ωB97X-D3(BJ) gives gaseous (CF3)2CO⁻ (doublet, anion of: hexafluoroacetone) a shortest carbon–fluorine bond length of 1.345 angstrom, a maximum bond length d$_{max}$(C–F) of 1.382 angstrom, a r$_{min}$(C–C bond) of 1.482 angstrom, a maximum carbon-carbon bond distance of 1.489 angstrom and a C–O bond length of 1.280 angstrom.
DFT-PBEsol predicts that the band of the symmetric Ge-H stretch of GeH2 bonded to Ge and Si (one mode per cell) at the reacting site after the step Ge2H6(g) → Ge2H5* + H* (at neighbouring atoms of two dimers in one row (bare Si and bare Si)) on clean Si(001)-2×1 (2.4 nm² cell) (remark: the product may have lower forms) has a harmonic frequency of 2063 cm⁻¹.
ωB97M-V/SMD//B3LYP-D4 gives the aqueous cleavage of the Si-H bond of Si(OSiH3)(SiH3)(OH)-H (a cluster model of silicon with oxygen) by HF2⁻ (3 additional explicit water molecules, 1 M etchant, associative mechanism) (remark: this method missed its lab check) a Gibbs free energy of association of the separated reactants into the reactant complex at 25 °C of 18.7 kJ mol⁻¹, a G$_{rel}$ of the 1st TS (forming Si–F bond, 25 °C, zero at separated reactants) of 40.9 kJ mol⁻¹, a Gibbs energy of the addition intermediate at 25 °C measured from the isolated reactants of 25.4 kJ mol⁻¹, a Gibbs free energy of TS2 (Si–H bond cleavage with H transfer) relative to the separated reactants at 25 °C of 42.9 kJ mol⁻¹ and a relative Gibbs energy of the post-reaction complex (25 °C, separated reactants as zero) of -84.9 kJ mol⁻¹.
RPBE gives Rh cluster with 2 atoms on Ir(111) (putative global minimum, unreacted with the surface) (remark: the same calculation in r2SCAN+rVV10 missed its lab check) an energy gain per atom on clustering of isolated adatoms (positive if clustering is favorable) of 0.18 eV, an energy required to detach a single atom from the cluster onto the bare surface as an isolated adatom of 0.36 eV, an energy per atom above the bulk-metal reference of 0.83 eV and a per-atom atomization energy of the supported cluster, to free atoms and the bare surface of 4.16 eV.
r2SCAN+rVV10 predicts that the CF$_{2}$/β-Mo$_{2}$N(001) adsorption system, bare surface (coverage 0.69 per nm², reacted: split into CF (on Mo) and F (on Mo), 1 C-F bond opened) (remark: this method missed its lab check; the surface is metastable, as it has a lower form; other products may be lower) has an adsorption energy of the reacted state relative to the gas-phase molecule (negative if exothermic) of -5.09 eV.
optB88-vdW//rev-vdW-DF2 predicts that CH$_{3}$NH$_{2}$ on W(110) (remark: the same calculation in rev-vdW-DF2 missed its lab check on binding energies) has a harmonic-oscillator adsorption free energy at 10 Pa, 200 °C of -0.15 eV, a harmonic-oscillator adsorption free energy at 10 Pa, 300 °C of 0.10 eV and a harmonic-oscillator adsorption free energy at 10 Pa, 400 °C of 0.34 eV.
r2SCAN+rVV10 gives a freestanding Hf$_{0.5}$Zr$_{0.5}$O$_{2}$ membrane with (112) faces and 8 cation layers, derived from the tetragonal P42/nmc polymorph (indices based on a 3.6 × 3.6 × 5.2 Å unit cell, alternating Hf/Zr layers, 3 extra O (peroxo) per 37 Å² on each side) (remark: not checked against measurements; it may have no barrier to the lower form; only metastable; the k-mesh can miss a band edge) an E$_{vac}$ − E$_{CBM}$(bulk) at the surface with the higher vacuum level of 4.04 eV and an E$_{vac}$ − E$_{CBM}$(bulk) at the face with the lower vacuum level of 3.80 eV.
r2SCAN on r2SCAN+rVV10 geometries predicts that a C atom (in C2H5; bonded to 3 H and C, and to Mo of the surface) of reacted AlEt3 (split into C4H10Al (on Mo) and C2H5 (on Mo)) on adsorbate-free Mo(110) (0.89 nm⁻² coverage) (remark: other products may be lower) has a net Bader charge of the carbon atom in the ground state of -0.05 e, a final-state Bader charge of C, including the core-hole charge of -1.11 e and a Bader electron gain ΔN of the adsorbate in response to core ionization (overestimates the transferred charge) of 0.62.
HSE06 (partly with r2SCAN force constants) + T-matrix and Boltzmann transport predicts that C replacing N (CN) in AlN (charge state 0, 1 unpaired electron, defect density 1e20 cm⁻³, isotropic average) (remark: the same calculation in r2SCAN missed its lab check; leaves out scattering by the defect's spin or reorientation; from a small supercell, whose images affect the defect strongly) has a k$_{L}$ (T = 200 K) of 210 W m⁻¹ K⁻¹, a k$_{L}$ (T = 400 K) of 120 W m⁻¹ K⁻¹ and a k$_{L}$ (T = 600 K) of 85.3 W m⁻¹ K⁻¹.
LAK ΔSCF on r2SCAN geometries gives a random atom in amorphous indium gallium zinc oxide with an atomic ratio of In:Ga:Zn = 1:2:1 (defect-free) (remark: not checked against measurements; a learned potential made the glass) a mean shift in Ga 2p core-electron binding energy (ΔCEBE) across 8 sites, measured from the gallium average in the defect-free film of 0.09 eV, a Ga 2p core-level binding energy shift relative to the Ga average in the defect-free film (minimum over 8 sites) of -0.05 eV, a XPS binding-energy shift of Ga 2p from the gallium average in the defect-free film (highest value among 8 sites) of 0.35 eV, a 1σ spread of the Ga 2p core-level binding-energy shift over 8 sites of 0.16 eV, a mean shift in In 3d core-electron binding energy (ΔCEBE) across 8 sites, measured from the indium average in the defect-free film of 0.05 eV and an In 3d core-level binding energy shift relative to the In average in the defect-free film (minimum over 8 sites) of -0.56 eV.
HSE06 on r2SCAN geometries predicts that a Ga atom (bonded to 4 O; 2.97 Å from the defect) at interstitial H (charge -1; as H on metal; nearest metals Ga at 1.6 Å, Zn at 2.0 Å, Ga at 2.6 Å, Ga at 2.9 Å and Ga at 3.0 Å) in amorphous indium gallium zinc oxide with an atomic ratio of In:Ga:Zn = 1:3:2 (remark: such values missed their lab check; a learned potential made the glass; usually not the lowest form at this charge) has a C_Q(⁷¹Ga) of -22.6 MHz.
transition-state theory on ωB97M-V//r2SCAN+rVV10 predicts that HfCl4 adsorbed on a full inhibitor layer of (dimethylamino)trimethylsilane (bound by SiMe3(NMe2) + H* → SiC3H9* + C2H7N; 2.7 per nm²), less one molecule per cell, on amorphous WO$_{3}$ slab with a surface OH density of 4.1 per nm², modeling the native oxide on tungsten (supercell area of 1.46 nm²) (remark: not checked against measurements; one patch of a glass that a learned potential made; with estimated vibrations) has an Arrhenius E$_{a}$ for molecular desorption at 250 °C of 1.21 eV, a log10[k$_{des}$,mol (s⁻¹)] at 150 °C of 3.2, a log10[k$_{des}$,mol (s⁻¹)] at 250 °C of 6.0 and a log10[k$_{des}$,mol (s⁻¹)] at 350 °C of 7.8.
r2SCAN+rVV10 predicts that one HCl molecule in a-SiO$_{2}$ with a low mass density (site of lowest insertion energy in one supercell, nearest atom of the unperturbed glass 3.22 Å from its center, tightest contact H–O 1.97 Å, thermal motion neglected) (remark: the glass is a bond-switching model) has a guest harm. vib. freq. (highest, glass fixed) of 2760 cm⁻¹, a 2nd highest harmonic eigenfrequency of the guest with the glass immobilised of 440 cm⁻¹, a 3rd highest harmonic frequency of the guest (host atoms fixed) of 300 cm⁻¹, a 4th highest harmonic frequency from the guest-only partial Hessian of 100 cm⁻¹, a 5th highest harmonic frequency from the guest-only partial Hessian of 60 cm⁻¹ and a 6th highest harmonic frequency from the guest-only partial Hessian of 30 cm⁻¹.
rev-vdW-DF2 gives the reaction AlClI2* → AlI2* + Cl* on Al/Co-terminated CoAl(110) a r(Al···Cl) of the scissile bond in the transition structure of 3.06 angstrom, a magnitude of the imaginary frequency at the transition state in the rigid-slab approximation of 33 cm⁻¹, a Q$_{ads}$^TS (Bader, net) of -0.16 e and a ZPVE correction to the forward barrier height of -0.02 eV.
rev-vdW-DF2//r2SCAN+rVV10 gives the reaction N-H* + Hf(NMe2)4 → N-Hf(NMe2)3* + HNMe2 (Hf(NMe2)4 = tetrakis(dimethylamido)hafnium) at a full inhibitor layer of HCOOH (bound by HCOOH + NH2* → CHO2* + NH3; 4.3 per nm²) on a-Si$_{3}$N$_{4}$ with 4.3 NH$_{2}$/nm² and 4.3 NH/nm² (supercell area of 1.16 nm²) (remark: not checked against measurements; its edge-sharing tetrahedra may be unusually reactive; one patch of a glass that a learned potential made; the slab has a lower form) an adsorbed-product state energy with respect to the isolated reactants of -1.01 eV.
transition-state theory on r2SCAN+rVV10 gives the reaction Ru(chd)(CO)3 → C9H7O3Ru* + H* (by C-H scission; Ru(chd)(CO)3 = tricarbonyl(1,3-cyclohexadiene)ruthenium) at a full inhibitor layer of butanal (bound by butanal → C4H7O* + ½ H2; 3.8 per nm²) on clean ruthenium (0001) surface (at a gas pressure of 10 Pa, in a 1.57 nm² simulation cell) (remark: not checked against measurements; the inhibitors move aside, over an unknown barrier; with estimated vibrations) a log10 of the pre-exponential factor for the reaction from the adsorbed state in s⁻¹ at 250 °C of 10.2 and a lg(k/s⁻¹) for the reaction starting from the adsorbed state, 250 °C of -0.9.
r2SCAN+rVV10//rev-vdW-DF2 gives AlH$_{3}$(ads) → AlH$_{2}$(ads) + H(ads) on Al-terminated γ-TiAl(110) (remark: the same calculation in rev-vdW-DF2 missed its lab check; the slab's lower magnetic state isn't used) an energy barrier for the surface reaction from the adsorbed initial state of 0.01 eV and a TS energy vs. gas-phase reactant of -2.28 eV.
r2SCAN+rVV10 predicts that a full inhibitor layer of aniline (bound by aniline → C6H6N* + ½ H2) on clean copper (111) surface (1.48 nm² surface unit cell, packing density 5.4 molecules/nm²) (remark: the full layer is unfavourable at 200 °C and 100 Pa) has a mean N-Cu bond length to the surface of 2.04 angstrom, a mean fragment charge (Bader) for the largest adsorbed piece of a molecule of -0.49 e and a Δμ$_{z}$ of the cell relative to the uninhibited surface, with z along the outward normal and positive meaning positive end outward of 0.86 e Å.
B2GP-PLYP-D3(BJ)//ωB97X-D3(BJ) predicts that the gas-phase ion-pair formation e⁻ + GeCl4(PMe3) → GeCl3(PMe3)⁺ + Cl⁻ + e⁻ (remark: not checked against measurements) has a reaction threshold energy from thermochemistry at 0 K of 5.37 eV.
one-shot HSE06 on r2SCAN+rVV10 orbitals and geometries gives a freestanding HfO$_{2}$ membrane with (101) faces and 3 cation layers, derived from the tetragonal P42/nmc polymorph (Miller indices refer to a 3.6 × 3.6 × 5.2 Å cell, 4 O per 45 Å² cell on each surface replaced by 2 F each) (remark: not checked against measurements; it may have no barrier to the lower form; only metastable) a surface energy per unit area (mean of both faces, relative to the crystal and free HF and H2O at 0 K) of -0.6 J m-2, a relative energy (references: monoclinic P21/c bulk, free HF and free H$_{2}$O, 0 K) of -101.3 meV per cation, an energy of the exchange reaction between the bare film and HF, evolving H$_{2}$O, per O replaced by 2 F (negative if exothermic) of -1.217 eV and a shift in bulk-based ionization potential from the bare-slab value (averaged over both surfaces) of 2.86 eV.
DFT-r2SCAN gives a Zn atom (neighbours O at 1.90, 1.93 and 2.08 Å; H at 1.68 Å; nearest metal Ga at 3.05 Å; 1.68 Å from the defect) at an O vacancy holding one H (charge -1; as H on metal; the missing O was bonded to 2 Ga and 2 Zn; nearest metals Ga at 1.3 Å, Zn at 1.8 Å, Zn at 2.0 Å, Zn at 3.1 Å and Ga at 3.6 Å) in amorphous indium gallium zinc oxide with an atomic ratio of In:Ga:Zn = 1:3:6 (remark: not checked against measurements; a learned potential made the glass; metals trap two of the electrons, and in HSE06 such forms are almost never as stable as charge +1; includes a lasting rearrangement of the glass; without the cell's charged background, about 0.2 eV higher per unit of positive charge; with the core hole its sign may differ) a ΔE$_{B}$(Zn 1s, initial state) with respect to the pristine-film Zn average of 0.02 eV and an initial-state zinc 1s core-electron binding energy minus that of the same atom without the defect of 0.34 eV.
LAK on r2SCAN geometries gives an O atom (neighbours Zn at 1.92 Å (which has 4 O), Ga at 1.94 Å (5 O), In at 2.19 Å (5 O), In at 2.35 Å (6 O); 3.21 Å from the defect) at an O vacancy (charge +2; the missing O was bonded to 1 Ga and 2 Zn; nearest metals Zn at 2.4 Å, Ga at 2.5 Å, Zn at 2.7 Å, Zn at 3.0 Å and Zn at 3.4 Å) in amorphous In-Ga-Zn oxide (In:Ga:Zn = 5:1:3) (remark: such values missed their lab check; a learned potential made the glass; includes a lasting rearrangement of the glass) a ¹⁷O NMR quadrupolar coupling parameter C_Q of -1.86 MHz and an electric-field-gradient (EFG) asymmetry η of 0.23.
DFT-HSE06 predicts that wurtzite-type AlN with gallium substituted on 16.7% and lutetium on 16.7% of the cation sites (unstressed, disorder represented by a single Al$_{32}$Ga$_{8}$Lu$_{8}$N$_{48}$ quasirandom cell) (remark: the same calculation in r2SCAN+rVV10 missed its lab check) has an electronic dielectric constant in the basal plane of 4.65 and an ε$_{∞}$,∥ of 4.80.
DFT-r2SCAN gives amorphous Ga$_{2}$O$_{3}$ with one O atom replaced by N (charge 0, with N bonded to Ga at 1.89 Å, Ga at 1.92 Å, Ga at 2.05 Å, Ga at 2.20 Å) (remark: a learned potential made the glass) a Bader charge on that N atom of -1.25 e.